DFT results

Formula  Symmetry  System  Functional  Result  measured
Ti2Ta3Nb2C7  R3m  B_C (site 3 of 7), 4.76% B substitution  PBEsol  lattice constant a 3.123 Å; lattice constant c 53.40 Å; mean distance from the doped site to its 6 nearest neighbours 2.233 Å; change in volume per atom 0.429 %  -
MgGeO3  P1  Va_Mg× (6-fold site), pure-element reservoirs, 30-atom supercell  PBE  defect formation energy 7.06 eV  -
HfZr5N6  P2/m  Va_N× (site 2 of 4), periodic cell with 24 atoms  PBEsol  density of states within about 0.4 eV of the Fermi level 0.325 states/eV per atom  -
rutile GeO2  P42/mnm  -  HSE06  theoretical band gap 3.06 eV  optical gap = 5.35 eV (rutile, direct-allowed transition)